With r2SCAN meta-GGA, we obtain for tetragonal Mg$_{12}$In$_3$Sn [P4/mmm] a volume of 22.2 Å³ per atom. Calculations on tetragonal CuMgSi$_4$O$_{10}$ [P4/ncc] with r²SCAN+U yield a site moments (Cu) of 0.74 μB. Calculations on orthorhombic PdCu$_2$Au [Pmmn] with r2SCAN meta-GGA yield a field gradient Vzz (Pd) of -1.26 ×10²¹ V/m², a field gradient's asymmetry (Pd) of 0.34, a quadrupole coupling size (Pd) of 20.1 MHz and a highest NQR line (Pd) of 5.89 MHz. Calculations on tetragonal SrBePF [P4/nmm] with r2SCAN meta-GGA yield a mean electron effective mass of 0.58 electron masses. Calculations on monoclinic C$_6$H$_{18}$O$_6$P$_3$RuS$_6$ [C2/c] with r²SCAN+rVV10 yield an energy above hull of 155 meV/atom, a cohesive energy of 4.06 eV/atom and a density of 2.00 g/cm³. Calculations on cubic Fr$_2$LuAgBr$_6$ [Fm-3m] with r²SCAN+rVV10 yield a nearest neighbours (Lu–Br) of 2.73 Å, a nearest neighbours (Ag–Br) of 2.83 Å and a nearest neighbours (Fr–Br) of 3.93 Å. With r²SCAN+rVV10, we obtain for monoclinic Nb$_2$SiTe$_4$ [P2/m] a wavelength (dip in reflectance) of 400 nm and a reflectance (dip in reflectance) of 39 %. Calculations on HfTiCSe [P-6m2] with r2SCAN meta-GGA yield an interband ε2 (0.5 eV) of 47, an interband ε2 (0.75 eV) of 40, an interband ε2 (1 eV) of 36, an interband ε2 (1.25 eV) of 26, an interband ε2 (1.5 eV) of 20 and an interband ε2 (2 eV) of 9.7.